First-principles data

| compound | symmetry | system | theory | remark | result |
|---|---|---|---|---|---|
| Al<sub>2</sub>CuAg | R3m | - | r2SCAN | - | electronic DOS in a window of about ±0.2 eV centered on the Fermi energy 0.263 states/eV per atom |
| MnP-type NiGe | - | -1% biaxial strain in the (001) plane | PBE | doubtful | total energy per atom referenced to zero strain 2.209 meV atom⁻¹ |
| ordered Ge<sub>0.25</sub>Sn<sub>0.75</sub> | P-4m2 | - | PET-MAD-S 1.6 (machine-learned potential) | - | formation enthalpy 0.0 eV atom⁻¹ |
| AlInO<sub>3</sub> | R3m | on the lattice of GaAlO3 | PBE+D3(BJ) | - | frequency of the lowest Γ-point optical mode (negative values denote imaginary frequencies) 62.17 cm⁻¹ |
| ZnMn2Te4 | Fd-3m | - | PBE | - | electronic DOS in a window of about ±0.4 eV centered on the Fermi energy 0.479 states/eV per atom; spin polarization ratio near the Fermi energy 41.68 %; largest atomic spin magnetic moment 3.682 Bohr magnetons |
| Ca2Sb | I4/mmm | on the lattice of Ca2Bi | PBE | doubtful | Hill shear modulus 22.99 GPa; Young's modulus E in the Hill approximation 54.25 GPa; second-order elastic constant C<sub>11</sub> 52.09 GPa; second-order elastic constant C<sub>12</sub> 11.43 GPa; second-order elastic constant C<sub>13</sub> 14.06 GPa; second-order elastic constant C<sub>33</sub> 75.05 GPa |
| CuAu-ordered Al<sub>0.5</sub>In<sub>0.5</sub>As | P-4m2 | -0.8% uniaxial strain along [110] | PET-OMAD-S (machine-learned potential) | - | frequency of the lowest Γ-point optical mode (negative values denote imaginary frequencies) 60.75 cm⁻¹ |
| hexagonal Na3Sb | P63/mmc | +3% uniaxial strain along [1-100] | PET-OMat-S (machine-learned potential) | - | frequency of the lowest Γ-point optical mode (negative values denote imaginary frequencies) 38.55 cm⁻¹ |